First-principles data

Calculations on a slab model of the orthorhombic Pca21 Hf$_{0.5}$Zr$_{0.5}$O$_2$ (100) surface (free-standing, 6 cation layers) (c-axis polar, Hf and Zr planes alternating, (1×2) cell, no adsorbates, 2 In substituted for Hf and 1 O vacancy in each 51 Å² cell, dopants in the first cation layer at the face of lower vacuum level before doping) with r²SCAN+rVV10 (remark: this method missed its lab check; the doped film is only metastable; the doped film is only metastable with the dopants in the middle; includes a rearrangement of a face with the dopants in the middle) yield a segregation energy of In from the film's middle, negative if favorable of -0.634 eV per In.